First-principles data

compound; symmetry; system; theory; remark; total magnetic moment per cell [μ_B]; largest local spin magnetic moment μ_spin [μ_B]
WMoSTe3; P3m1, trigonal; point defect P_S (next to 3 Mo), substituted fraction x = 1/6; r2SCAN0; doubtful; 0.500; 0.119
Ga5Al3P3As5; P3m1, trigonal; point defect Al_P⁰ (site 2 of 3), 48 atoms per supercell; PBEsol; doubtful; 0.118; 0.013
Sr2H3NO6; P-62m; K substituting for Sr, 1 in 4; PBEsol+D3(BJ); -; 1; 0.053
CdS; R3m, rhombohedral; point defect H_i⁰, 24 atoms per supercell; r2SCAN; doubtful: the moment doesn't fit the electron count, so bands are partly filled on this k-mesh; 0.778; 0.151